DFT results

With HSE, we obtain for Ba2SrIn2As2P2 (space group Cm) a mean shortest distance from As to any other atom of 2.644 Å and a mean shortest distance from P to any other atom of 2.574 Å.